Calculated properties

At the r²SCAN level, Na6AsPS8 in Pm, #6 ([001] axis strained by +2%, remaining dimensions unchanged) shows an elastic strain energy of 1.077 meV per atom and an applied uniaxial stress (σ > 0 for tension) of 0.695 GPa.